DFT results

WC run on Ga7P2As3Sb2 (R3m) finished: calculated band-gap energy = 0.00 eV
OFR2 run on Sr2CuZn intermetallic (R3m), with the lattice vectors of Sr2PtZn finished: calculated band-gap energy = 0.00 eV